We ran optB88-vdW on Hf replacing Nb in cubic Co4NbTi in F-43m (site fraction 1/4) (remark: doubtful) and found that its net μ_spin per cell is 0.046 μ_B and its maximum site-projected spin moment is 0.004 μ_B. We ran PBE on a neutral Si monovacancy (site 3 of 5) in monoclinic ordered Ge0.5Si2.5N4 in Pm (supercell of 28 atoms) (remark: doubtful: the moment doesn't fit the electron count, so bands are partly filled on this k-mesh) and found that its net μ_spin per cell is 3.674 μ_B and its maximum site-projected spin moment is 0.653 μ_B. We ran LDA on a neutral Ga monovacancy (site 1 of 4) in orthorhombic ordered GaSe0.75S0.25 in Imm2 (supercell of 32 atoms) (remark: doubtful) and found that its net μ_spin per cell is 0.389 μ_B and its maximum site-projected spin moment is 0.095 μ_B. We ran HSEsol on Se replacing As in monoclinic ordered KMgSb0.5As0.5 in C2/c (site fraction 1/4) (remark: doubtful) and found that its net μ_spin per cell is 0.000 μ_B and its maximum site-projected spin moment is 0.000 μ_B. We ran PBE on a neutral vanadium interstitial in monoclinic V3Bi3N8 in Pm (supercell of 28 atoms) and found that its net μ_spin per cell is 0.999 μ_B and its maximum site-projected spin moment is 0.395 μ_B. We ran TPSS on a neutral Se antisite on the W site in hexagonal ordered W0.5Mo0.5Se2 in P-6m2 (supercell of 24 atoms) (remark: doubtful) and found that its net μ_spin per cell is 0.125 μ_B and its maximum site-projected spin moment is 0.067 μ_B. When a neutral O monovacancy in cubic double perovskite ReMgBa2O6 (supercell of 30 atoms) is calculated with PBE, the net μ_spin per cell is 4.988 μ_B and the maximum site-projected spin moment is 1.517 μ_B. We ran RPBE on Al substituting for Ge in antifluorite Mg2Ge in Fm-3m (1 in 8) (remark: doubtful) and found that its net μ_spin per cell is 0.401 μ_B and its maximum site-projected spin moment is 0.030 μ_B. We ran PBEsol on a neutral As vacancy (site 2 of 5) in In7P2As5 in R3m (42-atom cell) (remark: doubtful: the moment doesn't fit the electron count, so bands are partly filled on this k-mesh) and found that its net μ_spin per cell is 0.626 μ_B and its maximum site-projected spin moment is 0.038 μ_B. When In substituting for Sn (next to 2 S and 4 Se) in a sheet of Sn2GeSSe5 (16.7% In) is calculated with PBE (remark: doubtful: the moment doesn't fit the electron count, so bands are partly filled on this k-mesh), the net μ_spin per cell is 0.779 μ_B and the maximum site-projected spin moment is 0.079 μ_B. When Ag substituting for Cd in MgCdZn2O4 in Amm2 (1 in 4) is calculated with r2SCAN, the net μ_spin per cell is 1 μ_B and the maximum site-projected spin moment is 0.321 μ_B. We ran PBE+U on Cu substituting for Zn (site 2 of 3) in BeZn3O4 in Cm (16.7% Cu) and found that its net μ_spin per cell is 1 μ_B and its maximum site-projected spin moment is 0.753 μ_B. When a neutral Te monovacancy in rhombohedral SnPbSTe in R3m (supercell of 28 atoms) is calculated with PW91 (remark: doubtful), the net μ_spin per cell is 0.250 μ_B and the maximum site-projected spin moment is 0.037 μ_B. We ran MS2 on Ga replacing Ti in TiO2-II in Pbcn (25% Ga doping) and found that its net μ_spin per cell is 1 μ_B and its maximum site-projected spin moment is 0.284 μ_B. We ran LDA on a neutral Sc monovacancy (site 2 of 2) in rhombohedral ordered Sc0.6In0.4N in R-3m (supercell of 30 atoms) (remark: doubtful: the moment doesn't fit the electron count, so bands are partly filled on this k-mesh) and found that its net μ_spin per cell is 1.343 μ_B and its maximum site-projected spin moment is 0.313 μ_B. When Ru replacing Ga (site 1 of 2) in monoclinic ordered In0.4Ga0.4Al0.2P in Cm (site fraction 1/6) is calculated with PBEsol, the net μ_spin per cell is 1 μ_B and the maximum site-projected spin moment is 0.320 μ_B.